DFT results

HSE06, as a correction to r2SCAN+rVV10 gives the (001) surface of HgAu2GeTe2Se2 (C2) (remark: about 0.3 eV more on a face of like energy) an ionisation energy by HSE06 at the most stable face of 5.56 eV and an electron affinity by HSE06 of 4.01 eV.
HSE06, as a correction to r2SCAN+rVV10 gives the Li2In2SiSe6 (010) surface (Cc) an ionisation energy by HSE06 at the most stable face of 6.80 eV and an electron affinity by HSE06 of 4.34 eV.